Simulation summary

According to PET-MAD-S 1.6 (machine-learned potential), monoclinic Au2Mg2Sr2Si3Ge [C2, #5] has a ΔHf of -0.5 eV per atom.
At the GGA-PBEsol level, orthorhombic LuSbO4 [Cmmm, #65] shows a ΔHf of -2.4 eV per atom.
According to r²SCAN, orthorhombic SnRb2BrI3 [Immm, #71] has a ΔHf of -1.4 eV per atom.
According to WC, monoclinic Ga2InBP4 [Pm, #6] (remark: doubtful: it includes the strain energy of another functional's geometry) has a ΔHf of -0.1 eV per atom.
According to AM05, tetragonal AlAu2Mg [P4/mmm, #123] has a ΔHf of -0.5 eV per atom.
According to r²SCAN, ZnHfF6 [Fm-3m] has a ΔHf of -3.6 eV per atom.
According to PET-OMAD-S+D3(BJ) (machine-learned potential), AuPSeS [P1] has a ΔHf of 0.0 eV per atom.
At the DFT-LDA level, cubic InAgPtMg [F-43m, #216] shows a ΔHf of -0.5 eV per atom.
At the GGA-PBEsol level, Rb2BeO2 [Ibam] shows a ΔHf of -1.8 eV per atom.
At the GGA-PBEsol level, rhombohedral IrMnBr6 [R-3, #148] shows a ΔHf of -0.5 eV per atom.
According to DFT-LDA, monoclinic ScPbO2F [P21/m, #11] (remark: doubtful: it includes the strain energy of another functional's geometry) has a ΔHf of -3.0 eV per atom.
At the optB88-vdW level, In3AlN2SbP [Cm] (remark: doubtful: it includes the strain energy of another functional's geometry) shows a ΔHf of 0.0 eV per atom.
At the PET-OMat-S (machine-learned potential) level, cubic AlPtTa [F-43m, #216] shows a ΔHf of -0.7 eV per atom.
According to GGA-PBEsol, trigonal V2WTaC4 [P3m1, #156] has a ΔHf of -0.2 eV per atom.
At the GGA-PBEsol level, Ti2Cr3Mo [R-3m] shows a ΔHf of -0.1 eV per atom.
At the DFT-LDA level, cubic MgSr3O [Pm-3m, #221] shows a ΔHf of -1.2 eV per atom.